{"compound": "Si-I", "system": "pair made of Ni at an interstitial site and substitutional Al, charge -1, atom: Ni with 5 Si at 2.28 to 2.37 Å and 1 Al at 2.39 Å, part of the defect", "method": "HSE06 ΔSCF on r2SCAN geometries", "remark": "such values missed their lab check, which had only other elements; one k-point can split like atoms by about 0.3 eV", "ΔEB(Ni 2p) relative to Ni_i (q = 0) [eV]": -0.53}
{"compound": "reactant complex (RC) for the ligand-exchange reaction NiCl2 + AlH(CH3)2 → NiHCl + Al(CH3)2Cl in the gas phase", "system": "triplet spin state", "method": "r2SCAN-D4//ωB97X-D3(BJ)", "remark": "not checked against measurements", "ΔH_298 with respect to the isolated reactants [kJ/mol]": -123.2}
{"compound": "bare (111)-oriented silver surface", "system": "ordered monolayer of the thiol C11H22S (R-SH → RS* + ½ H2, R = undec-10-enyl), 3.97 molecules/nm², 2 per cell", "method": "optB88-vdW on rev-vdW-DF2 geometries", "remark": "not checked against measurements; noisy by about 0.05 eV", "substrate work function before coating [eV]": 4.81}
{"compound": "amorphous In-Ga-Zn oxide (In:Ga:Zn = 1:3:2)", "system": "O atom (bonded to 1 In, 1 Ga and 2 Zn; 2.87 Å from the defect) at an O vacancy holding one H (charge +1; as H on metal; the missing O was bonded to 2 Ga and 2 Zn; nearest metals Zn at 1.7 Å, Ga at 1.9 Å, Ga at 2.3 Å, Zn at 2.4 Å and Ga at 3.4 Å)", "method": "HSE06 on r2SCAN geometries", "remark": "such values missed their lab check; a learned potential made the glass", "C_Q(¹⁷O) [MHz]": -2.60}
{"compound": "hydroxylated α-Al2O3(1-102) with 4.1 μ1-OH and 4.1 μ-OH per nm²", "system": "etch step *Al + *OH + HF(g) + H2O(g) → *Al-F + H2O(g) + H2O(g) (HF turning OH into H2O, with H2O as the proton's relay), periodic slab with a lateral area of 1.22 nm²", "method": "r2SCAN+rVV10", "remark": "not checked against measurements; a higher saddle may lie on the way; the barrier may be largely the molecule's release from another site; the saddle covers only a later part of the step; the saddle covers only part of the step", "activation energy of the reverse reaction starting from the adsorbed products [eV]": 2.50}
{"compound": "cubic ordered Ga0.875Al0.125As", "space_group": "F-43m, cubic", "system": "Ru replacing Ga, ordered alloy, Wyckoff position 4a, coordinated by 4 As at an average distance of 2.46 Å", "method": "r2SCAN with HSE06 band edges", "remark": "unreliable, as a larger cell changes the relaxation energy greatly", "relaxation energy E_rel (electron capture, initial charge +1) [eV]": 0.14, "mean energy of the phonons coupled to electron capture by a center of charge +1 [meV]": 23}
{"compound": "α-cristobalite SiO2(101) slab terminated by 4.9 single Si–OH groups per nm² of surface", "system": "etch step (*O)3SiF + H2O(g) → (*O)2SiF(OH) + *OH (H2O breaking the Si-O back bond; biaxially strained by +2%), periodic slab with a lateral area of 1.70 nm²", "method": "transition-state theory on RPBE//r2SCAN+rVV10", "remark": "r2SCAN+rVV10 missed its lab check on barriers; a higher saddle may lie on the way", "log10 of the reaction rate per free site in s⁻¹ from the gas phase at 1 Torr and 25 °C": -22.5, "log10 of the reaction rate per free site in s⁻¹ from the gas phase at 1 Torr and 250 °C": -12.0, "log10 of the reaction rate per free site in s⁻¹ from the gas phase at 1 Torr and 600 °C": -6.2, "log10 of the forward rate constant (s⁻¹) at 25 °C, starting from the adsorbed reactant": -16.6, "log10 of the forward rate constant (s⁻¹) at 250 °C, starting from the adsorbed reactant": -4.1, "log10 of the forward rate constant (s⁻¹) at 600 °C, starting from the adsorbed reactant": 2.5}
{"compound": "the reaction Al(CH3CH(CH2)CH3)(Cp)* → Al(CH3CH(CH2)CH3)* + (Cp)* on Al/Cu-terminated η2-CuAl(001) (axes b < c < a)", "method": "harmonic transition-state theory on rev-vdW-DF2", "remark": "this method missed its lab check on barriers", "log10 of the forward rate constant in s⁻¹ at 200 °C": 11.2, "log10 of the forward rate constant in s⁻¹ at 300 °C": 11.2, "log10 of the forward rate constant in s⁻¹ at 400 °C": 11.2, "log10 kb (s⁻¹ per site, unit coverages) at 300 °C": 7.4}
{"compound": "clean GaAs(111)A-2×2", "system": "neutral S atom on As's site, 1.66 nm² cell", "method": "HSE06-D3(BJ)//r2SCAN+rVV10", "remark": "r2SCAN+rVV10 missed its lab check; includes a rearrangement of the surface; may include the trapping of the dopant's carrier", "ΔE_seg(6→2, 4-fold site), negative = favourable [eV]": -0.19}
{"compound": "Pb-doped 4H-SiC (P6₃mc, 1.56% of C sites substituted, 7.6×10²⁰ cm⁻³)", "system": "supercell with periodic neutral dopants, hexagonal site neighbouring 4 Si, lattice constants from r2SCAN for the undoped host, 3m site", "method": "r2SCAN meta-GGA", "remark": "not checked against measurements; another form is close in energy, and other methods may prefer it", "c-axis strain εc for an unconstrained cell [%]": 0.654, "lattice strain ε⊥c for an unconstrained cell [%]": 0.635, "dopant-induced linear strain normalized to dopant density [Å³]": 8.48, "calculated strain-only band gap change ΔEg on doping [eV]": 0.000}
{"compound": "Si diffusion along the (20-21)[1-210] symmetric tilt grain boundary in hcp Ru", "method": "RPBE", "remark": "the same calculation in r2SCAN missed its lab check", "ΔE_sub of Si relative to the most stable Si state there [eV]": 0.00, "relative stability of the Si_Ru–V_Ru pair (energy above the most stable Si state there) [eV]": 1.55}
{"compound": "intermediate of the gas-phase ligand exchange ScCp2Cl + AlCl3 → ScCpCl2 + AlCpCl2", "system": "total spin 0, having both the existing and the new bonds", "method": "ωB97X-D3(BJ)", "length of the Sc–C bond that is cleaved in the reaction [Å]": 2.42, "Sc–C Mayer BO (bond cleaved in the reaction)": 0.66, "length of the Al–Cl bond that is cleaved in the reaction [Å]": 2.23, "Al–Cl Mayer BO (bond cleaved in the reaction)": 0.72, "Sc-Cl internuclear distance for the bond formed in going from reactants to products [Å]": 2.49, "Sc-Cl Mayer bond order (bond formed by the reaction)": 0.58}
{"compound": "H_i defect in amorphous In-W-Zn oxide, cation ratio In:W:Zn = 3:1:2", "system": "avg. over sites", "method": "r2SCAN + transition-state theory", "remark": "a learned potential made the glass; not checked against measurements", "log₁₀ Γ (Γ in s⁻¹), minimum-barrier hop from metal-bonded H to hydroxyl, charge -1, T = 100 °C": 1.2, "log₁₀ Γ (Γ in s⁻¹), minimum-barrier hop from metal-bonded H to hydroxyl, charge -1, T = 250 °C": 4.6, "log₁₀ Γ (Γ in s⁻¹), minimum-barrier hop from metal-bonded H to hydroxyl, charge -1, T = 400 °C": 6.5}
{"compound": "gaseous Mo(O)H2", "system": "name: dihydridooxomolybdenum", "method": "binary-encounter-Bethe (BEB) theory on G0W0 levels//ωB97X-D3(BJ)", "remark": "not checked against measurements", "Maxwellian electron-impact ionization rate coefficient at Te = 2 eV [m³/s]": 2.2e-16, "Maxwellian electron-impact ionization rate coefficient at Te = 3 eV [m³/s]": 1.8e-15, "Maxwellian electron-impact ionization rate coefficient at Te = 5 eV [m³/s]": 1.2e-14, "Maxwellian electron-impact ionization rate coefficient at Te = 10 eV [m³/s]": 5.7e-14}
{"compound": "Mg-Ge co-doped h-BN-like GaN (8.33% Mg, 8.33% Ge of cation sites), constrained to be planar", "system": "zero stress, one Ga40Mg4Ge4N48 special quasirandom structure (SQS)", "method": "r2SCAN+rVV10", "remark": "not checked against measurements", "relative energy with respect to the wurtzite phase [meV per formula unit]": 434.2}
{"compound": "amorphous Ga-Zn oxide (Ga:Zn = 5:1)", "system": "O atom (of a hydroxyl; neighbours Ga at 2.03 Å (which has 4 O), Ga at 2.10 Å (5 O), Zn at 2.36 Å (5 O); H at 0.981 Å; 0.98 Å from the defect) at interstitial H (charge +1; as a hydroxyl; nearest metals Ga at 2.4 Å, Ga at 2.4 Å, Ga at 2.5 Å, Ga at 2.9 Å and Zn at 3.1 Å), 1 eV broadening, energy scale calibrated to ZnO's measured peak", "method": "LAK with a full core hole on r2SCAN geometries", "remark": "such values missed their lab check; a learned potential made the glass", "X-ray absorption onset E_onset at the O K edge (0.25 Mb criterion) [eV]": 533.58, "O K-edge absorption centroid position in the 528–548 eV window [eV]": 539.26, "oxygen K-edge absorption peak energy (1st of 2 peaks) [eV]": 535.1, "energy of the 2nd of 2 peaks in the O K-edge XANES [eV]": 538.8}
{"compound": "Al(CH3)3 adsorbed on Mo(321) with a precoverage of 7.2 CH3 nm⁻²", "system": "simulation cell of 1.11 nm² in the surface plane", "method": "optB88-vdW//rev-vdW-DF2", "remark": "the same calculation in rev-vdW-DF2 missed its lab check on clean surfaces; it may split as it lands; an adsorbed state may be short-lived; the search may have missed a lower arrangement of the layer; it binds differently on the clean surface", "adsorption energy penalty vs. the clean surface (positive = weaker binding) [eV]": 1.61}
{"compound": "gaseous GeMe3(Me-amd)", "system": "name: (N,N'-dimethylacetamidinato)trimethylgermane", "method": "binary-encounter-Bethe (BEB) theory on G0W0 levels//ωB97X-D3(BJ)", "remark": "not checked against measurements", "incident electron energy at maximum ionization cross section [eV]": 71}
{"compound": "Ta2O5 (amorphous, 4.7 surface OH per nm²)", "system": "O atom (in C9H21O3Ti; bonded to C and Ti; accepting an H bond from O; one of 3 alike) of the adsorbed product of the step O-H* + Ti(OiPr)4 → O-Ti(OiPr)3* + iPrOH, 0.79 nm⁻² coverage", "method": "r2SCAN ΔSCF on r2SCAN+rVV10 geometries", "remark": "its lab check passed, but had no case like this; one small patch, and a learned potential made the glass; the surface is metastable, as it has a lower form; the product may have lower forms", "O 1s BE (vs. E_vac of the adsorbate-free surface, one-point calibration to experiment) [eV]": 535.75, "O 1s core-level shift with respect to the substrate line [eV]": 0.52, "initial-state part of BE(O 1s) − BE(substrate O 1s) [eV]": 0.08, "final-state term of ΔEB(O 1s) relative to the substrate peak [eV]": 0.44}
{"compound": "hexagonal VN", "space_group": "P-6m2, hexagonal", "system": "Rh diffusing by the vacancy mechanism, occupying the N lattice site, associated with a missing N atom", "method": "optB86b-vdW on r2SCAN geometries", "remark": "not checked against measurements; an upper bound; activation energies built on it missed their lab check", "Em in the (001) plane [eV]": 3.77, "upper bound on the 3D migration barrier [eV]": 3.93}
{"compound": "amorphous indium zinc oxide with an atomic In:Zn ratio of 2:1", "system": "In atom (bonded to 5 O; 3.40 Å from the defect) at an O vacancy (charge +2; the missing O was bonded to 3 In; nearest metals In at 2.0 Å, In at 2.0 Å, In at 2.2 Å, In at 3.4 Å and In at 3.4 Å)", "method": "LAK on r2SCAN geometries", "remark": "such values missed their lab check, which had only other elements; a learned potential made the glass", "¹¹⁵In nuclear quadrupole coupling constant (C_Q) [MHz]": 148}
{"compound": "tetragonal CuAl2", "space_group": "I4/mcm, tetragonal", "system": "C16 crystal, shear plane (110), shear direction [001], cell otherwise free to relax", "method": "RPBE", "remark": "not checked against measurements; in r2SCAN an instability sets in before the peak", "engineering shear strain at peak shear stress [%]": 33.8}
{"compound": "dissociation of adsorbed CH3CHCH2 into adsorbed CH2CHCH2 and H on CO-precovered Ir(211) (7.3 CO per nm²)", "system": "simulation cell of 1.09 nm² in the surface plane", "method": "harmonic transition-state theory on r2SCAN+rVV10//rev-vdW-DF2", "remark": "the same calculation in rev-vdW-DF2 missed its lab check on clean surfaces' barriers; the layer has a lower arrangement that the search missed; the barrier may be too high, as the path starts above the reactants' lowest state; the layer rearranges into a higher form than its reference, and a lower one may exist; any barrier to entering the layer is left out", "log10 of the reactive uptake coefficient at 300 °C, excluding site blocking by the layer": 0.0}
{"compound": "hexagonal La2O3", "space_group": "P-3m1", "system": "Si on La's site next to interstitial H, charge -2, C1 symmetry", "method": "RPBE at r2SCAN's lattice", "remark": "the structure may be metastable in r2SCAN", "average H–La bond length over 2 bonds to the defect H [Å]": 2.476, "average Si–O bond length over 2 bonds to the defect Si [Å]": 1.736}